First-principles data

r²SCAN+rVV10 run on CsW2(NO2)F14 (P-1), (1-10) surface finished: ionization energy = 9.4 eV
r2SCAN run on LiNa2Nb2O6Ta (0001) (No. 187) finished: ionization energy = 1.2 eV
r²SCAN+rVV10 run on MgH2 (magnesium dihydride) (No. 64), (001)-oriented surface finished: ionization energy = 6.8 eV
r2SCAN run on AlO6TeY (2-1-12) (No. 149) finished: ionization energy = 6.8 eV
r2SCAN run on BaZnCl2F2 (Cmc21), (010) surface finished: ionization energy = 7.5 eV
r²SCAN+rVV10 run on tiemannite (mercury(II) selenide), (100)-oriented surface finished: ionization energy = 5.5 eV; vs expt.: HgSe (F-43m): ionisation energy = 5.8 eV (photoelectric threshold)
r²SCAN+rVV10 run on Ba3Sr3Ag4Te14 (P-3), (0001) surface finished: ionization energy = 5.2 eV
r2SCAN run on GeN2Si2 (310) (No. 36) finished: ionization energy = 5.0 eV
r²SCAN+rVV10 run on SbOCl2 (Cm), (010) surface finished: ionization energy = 6.8 eV
r2SCAN run on Ge2HfN4 (0001) (No. 164) finished: ionization energy = 6.6 eV
r2SCAN run on CaGa2N2 (P-6m2), (11-20) surface finished: ionization energy = 2.8 eV
r²SCAN+rVV10 run on Cl4Cs2Sn (110) (No. 139) finished: ionization energy = 5.3 eV
r2SCAN run on baddeleyite-type titanium(IV) oxide (11-1) (No. 14) finished: ionization energy = 7.4 eV; vs expt.: TiO2 (phase not stated): ionisation energy = 7.3 eV
r²SCAN+rVV10 run on BP (boron monophosphide) (No. 160), (11-20)-oriented surface finished: ionization energy = 5.6 eV
r2SCAN run on NaYO2 (R-3m), (10-14) surface finished: ionization energy = 4.6 eV
r2SCAN run on LaLiO4Pt2 (100) (No. 131) finished: ionization energy = 1.5 eV
r2SCAN run on HgMg2Sb4Zn (001) (No. 4) finished: ionization energy = 4.5 eV
r2SCAN run on B6Mg4O13 (110) (No. 217) finished: ionization energy = 7.4 eV
r²SCAN+rVV10 run on MgBr2·6H2O (110) (No. 12) finished: ionization energy = 6.9 eV
r2SCAN run on BeP2Si (010) (No. 29) finished: ionization energy = 5.8 eV
r2SCAN run on AlBi2Ga2InSb2 (11-20) (No. 160) finished: ionization energy = 4.5 eV
r²SCAN+D4 run on MoS4W (100) (No. 51) finished: ionization energy = 5.6 eV
r²SCAN+U run on Na2NiO4Ti (010) (No. 57) finished: ionization energy = 4.0 eV
r2SCAN run on Pb3MoO6 (Cmc21), (110) surface finished: ionization energy = 5.7 eV
r2SCAN run on tetrarooseveltite (bismuth orthoarsenate), (101)-oriented surface finished: ionization energy = 6.6 eV
r²SCAN+rVV10 run on AsCs3Te3 (001) (No. 11) finished: ionization energy = 3.5 eV
r²SCAN+rVV10 run on InSbTe3 (001) (No. 62) finished: ionization energy = 5.1 eV
r2SCAN run on NaO2Ru (111) (No. 12) finished: ionization energy = 3.0 eV
r²SCAN+rVV10 run on BiCs2RbTe3 (110) (No. 198) finished: ionization energy = 4.4 eV
r2SCAN run on Ge3O8Ti (001) (No. 71) finished: ionization energy = 8.1 eV
r²SCAN+rVV10 run on I2PSbZn4 (001) (No. 121) finished: ionization energy = 5.5 eV
r²SCAN+rVV10 run on PbLa2Te4 (I-42d), (100) surface finished: ionization energy = 4.9 eV